Compound; Symmetry; System; Method; Remark; Result
(110) Zr8Sn surface; I4/mmm; film thickness 13.6 Å; HSE; -; computed bandgap energy 0.00 eV
InGa5P4As2; Pm; Te dopant on an As site (next to 2 Ga and 2 In), 1/4 substitution; MS2; -; "computed widest DOS gap near the Fermi level EF 1.019 eV; computed highest occupied to lowest unoccupied eigenvalue gap 0.000 eV"
FePt4Ni7; P-1; -; r2SCAN+rVV10; -; net magnetic moment μ 0.85 Bohr magnetons per atom
V3Ga2C; P4132; Si dopant on a Ga site, 1/8 substitution; DFT-LDA; doubtful: it includes the strain energy of another functional's geometry; ΔE_sub -0.07 eV
MnCo4Ge6; I-42m; Sn dopant on a Ge site (4-fold site), 1/18 substitution; optB86b-vdW; doubtful: it includes the strain energy of another functional's geometry; ΔE_sub 0.56 eV
gamma-indium monoselenide; R3m; -; r2SCAN+D3(BJ); -; mean atomic volume 29.6 Å³/atom
Ca5Sc3; Cmmm; -; GGA-PBEsol; -; E_f 0.26 eV atom⁻¹
ThCr2Si2-type LaCo2Si2; -; Pt dopant on a Co site, 1/10 substitution; OFR2; doubtful: it includes the strain energy of another functional's geometry; ΔE_sub -0.69 eV
Cd3B2O6; P-1; neutral B monovacancy (site 1 of 2), 44 atoms/cell; r2SCAN+D3(BJ); -; "total spin magnetic moment of the cell 1 μ_B; maximum local spin moment 0.325 μ_B"
SrMn2Sb2; P-3m1; S dopant on a Sb site, 1/12 substitution; HSE; doubtful: it includes the strain energy of another functional's geometry; ΔE_sub -0.28 eV
(11-20) MgBeZnTe3 surface; P3m1; film thickness 10.6 Å; r2SCAN+D3(BJ); -; electron affinity 3.24 eV
Ga6N3P2As; Pm; Zn dopant on a Ga site (site 4 of 6), 1/12 substitution; r2SCAN+D3(BJ); -; ΔE_sub 0.57 eV